DFT results

| Crystal | Symmetry | System | Method | Remark | Result |
|---|---|---|---|---|---|
| Zr₅C₃N₂ | C2/m, no. 12 | point defect Ti_Zr (site 3 of 3), 1 of 15 replaced | MACE-MPA-0 (machine-learned potential) | - | substitutional energy 0.5 eV |
| fcc RuH | - | point defect Mn_Ru, 1 of 16 replaced | DFT-LDA | - | density of states N(E) averaged over approximately E_F ± 0.4 eV 0.611 states/eV per atom; spin polarisation of the electronic states near the Fermi level 3.06 %; net magnetic moment of the simulation cell (spin only) 1.869 μB; largest local magnetic moment (spin contribution) 2.237 μB |
| CdZnO₂ | R3m, no. 160 | point defect Cl_O (next to 3 Cd and 1 Zn), 1 of 16 replaced | r²SCAN | - | calculated largest energy gap near the Fermi level 0.365 eV; calculated energy gap between occupied and unoccupied states 0.000 eV |
| Na₂BeGeSe₄ | I4̄, no. 82 | - | GGA-PBEsol | doubtful | average electron effective mass 1.68 m_e |
| HfPdSi | Pnma, no. 62 | (001) surface plane, film thickness 11.3 Å | PET-OMAD-S (machine-learned potential) | - | surface formation energy 2.4 J m-2 |
| Ge2Si | P21 | - | TPSS | doubtful: it includes the strain energy of another functional's geometry | ΔH_f 0.1 eV per atom |
| Ti3Pt3Ge2Si | P-62m | - | r²SCAN | - | calculated band gap 0.0 eV |
| InGa₃P₃As | Amm2, no. 38 | point defect B_Ga (next to 1 As and 3 P), 1 of 12 replaced | rev-vdW-DF2 | - | calculated largest energy gap near the Fermi level 0.721 eV; calculated energy gap between occupied and unoccupied states 0.721 eV |
| GaAl₂BAs₄ | R3m, no. 160 | neutral point defect As_Al (site 2 of 2), pure-element reservoirs, 32-atom supercell | SOGGA | doubtful | E_form 2.0 eV |
| Sc4PdAg3 | P4/mmm | (110) surface, 11.8 Å film | r²SCAN | - | electron work function 3.6 eV |
| ZrMo₂Se₄Te₂ | Cm, no. 8 | 2D sheet, number of layers: 2 | HSEsol | - | density of states N(E) averaged over approximately E_F ± 0.2 eV 0.255 states/eV per atom |
| HfTi₃Nb₂N₆ | P4/mmm, no. 123 | point defect Zr_Hf, 1 of 4 replaced | GGA-PBEsol | - | density of states N(E) averaged over approximately E_F ± 0.4 eV 0.417 states/eV per atom |
| Ti2NbPt3 | Imma | (001) surface, 5.9 Å film | r²SCAN | - | electron work function 4.4 eV |
| CdSnO₃ | P2₁/m, no. 11 | (010) surface plane, film thickness 11.4 Å | GGA-PBEsol | - | ionization potential 6.0 eV |
| Zr6AlCrO2 | Amm2 | - | PBEsol+DMFT | - | maximum dynamically screened moment of a d shell in the paramagnetic state 0.738 μB; max. instantaneous d moment 2.254 μB; quasiparticle mass enhancement factor m*/m_b 1.175 |
| GaAlAsSb | Cm, no. 8 | point defect Zn_Ga (site 1 of 3), 1 of 9 replaced | r²SCAN | doubtful | substitutional energy 0.5 eV |
| Gd₂CuPtAl₈Ge₄ | C2/m, no. 12 | - | HSE | doubtful: it includes the strain energy of another functional's geometry | formation energy referenced to the R3̄m phases of GdPtAl₄Ge₂ and GdCuAl₄Ge₂ -4.662 meV atom⁻¹ |
| open-framework Si (Si24) | - | point defect Re_Si (site 2 of 3), 1 of 36 replaced | HSE | - | substitutional energy 3.3 eV |
| Ba₂HfS₄ | P2₁/m, no. 11 | neutral point defect V_S (site 3 of 3), pure-element reservoirs, 28-atom supercell | r²SCAN | - | E_form 4.8 eV |
| 2H-Ge | - | - | DFT-LDA | - | density of states N(E) averaged over approximately E_F ± 0.4 eV 0.074 states/eV per atom |
| Sc₆CuTe₂ | P6̄2m, no. 189 | point defect I_Te, 1 of 6 replaced | DFT-LDA | doubtful: it includes the strain energy of another functional's geometry | substitutional energy 0.7 eV |
| Lu₂S₂Te | Immm, no. 71 | - | PET-OMat-S (machine-learned potential) | - | atomic volume 28 Å³ per atom |
| MgZrNb2O8 | C2 | - | optB86b-vdW | - | calculated largest energy gap near the Fermi level 3.292 eV; calculated energy gap between occupied and unoccupied states 3.292 eV |
| TiVMo₂N₄ | P3m1, no. 156 | (112̄0) surface plane, film thickness 7.0 Å | EV93 | - | density of states N(E) averaged over approximately E_F ± 0.2 eV 0.511 states/eV per atom |
| Si₇C | Pm, no. 6 | point defect As_Si (site 2 of 7), 1 of 28 replaced | HSE | doubtful: it includes the strain energy of another functional's geometry | substitutional energy 0.8 eV |
| phi-AgIn₂ | I4/mcm, no. 140 | point defect Co_In, 1 of 16 replaced | r2SCAN+rVV10 | - | substitutional energy 1.7 eV |
| Hf₆SnC | R3̄, no. 148 | - | PET-OMAD-S (machine-learned potential) | - | frequency of the lowest Γ-point optical mode (negative values denote imaginary frequencies) 76.53 cm⁻¹ |
| AgAu₅In₄Sb₄ | P1̄, no. 2 | - | vdW-DF-C09 | - | calculated band gap 0.0 eV |
| MnFeAs | F4̄3m, no. 216 | (110) surface plane, film thickness 3.8 Å | r²SCAN | - | density of states N(E) averaged over approximately E_F ± 0.2 eV 0.501 states/eV per atom; spin polarisation of the electronic states near the Fermi level -40.73 %; largest local magnetic moment (spin contribution) 4.091 μB |
| CoAl₄ | I4/mmm, no. 139 | point defect Ga_Al (12-fold site), 1 of 36 replaced | HISS | - | density of states N(E) averaged over approximately E_F ± 0.4 eV 0.301 states/eV per atom |
| Fe₅Al₂ | R3̄m, no. 166 | (101̄1) surface plane, film thickness 10.2 Å | DFT-LDA | - | total magnetic moment per atom 1.5 μB/atom |
| PtAu | P4/nmm, no. 129 | (110) surface plane, film thickness 7.9 Å | GGA-PBEsol | - | density of states N(E) averaged over approximately E_F ± 0.2 eV 0.885 states/eV per atom |